Calculated properties

With PBEsol, we obtain for a nanosheet of HfSSe (remark: doubtful) a conduction band minimum below the vacuum level of 5.64 eV. With r²SCAN, we obtain for a nanosheet of cadmium fluoride a conduction band minimum below the vacuum level of 4.57 eV.